First-principles data

1. Ge₂SiO₆ (C2): HSE theoretical least direct gap 6.15 eV
2. Li₂MnH₄ (I4/mmm): r²SCAN magnetic moment 0.00 μB/atom
3. RbBr₃ (Pnma): r2SCAN+rVV10 density 3.97 g/cm³, energy above competing phases -47 meV/atom, cohesive energy 2.38 eV/atom
4. ZnIn₉ (C2/m), treated as non-magnetic: r²SCAN formation energy 0.04 eV/atom
5. Be₂(PO₄)F (Cc): r²SCAN formation energy -2.85 eV/atom
6. CdMoO₃(SeO₃) (P2₁): an optimally tuned hybrid with spin-orbit coupling theoretical band gap 5.28 eV
7. Sc₂InCl₃F₄ (Immm): r2SCAN+rVV10 shear modulus 11 GPa, Young's modulus 30 GPa
8. LiAuC₂ (P-6m2): DD-r2SCANH with spin-orbit coupling theoretical band gap 2.37 eV
9. NaV₂HSe₂ (P4/mmm): r2SCAN+rVV10 density 4.48 g/cm³, cohesive energy 4.02 eV/atom
10. Hg₃Te₂Br₂ (I2₁3): HSE theoretical band gap 2.72 eV [measured: band gap 2.7 eV (cubic)]
11. AgRhS₂ (R-3m): GGA-PBE volume 19.7 Å³/atom
12. NiSi₃P₄ (P-43m): r²SCAN formation energy -0.28 eV/atom